Formula; Space group; Case; Method; Remark; Result
In₂Zr₃Lu; P3̄m1; -; HSEsol; without LO-TO splitting; maximum zone-center phonon frequency (no LO-TO splitting) 202 1/cm
Sc₂S₂Se; Immm; -; r2SCAN; without LO-TO splitting; maximum zone-center phonon frequency (no LO-TO splitting) 329 1/cm
AlAu₂Y; Fm3̄m; -; HSE06; -; average volume per atom 20 A^3/atom
AlFeLa₂O₆; I4/m; +1.5% biaxial strain in the (001) plane; HSE06; not the ground state; average volume per atom 12 A^3/atom
BiSrAsO₆; P312; +1.2% biaxial strain in the (0001) plane; PBEsol; -; wavenumber of the lowest-lying optical phonon at the Brillouin zone centre (negative if imaginary) 108.5 1/cm
Al₄IrPdLa₂; Amm2; -; HSE12+SOC; -; electronic DOS in a window of about ±0.2 eV centered on the Fermi energy 0.462 states/eV per atom
AgGaTe2O8; C2/m; -; PBEsol; doubtful: the gap is so narrow that the bands may be inverted; conduction-band effective mass 0.33 m0
ZnBeTe₂; Pmn2₁; +2.4% uniaxial strain along [001], other dimensions held; r2SCAN0; -; calculated energy band gap 3.6 eV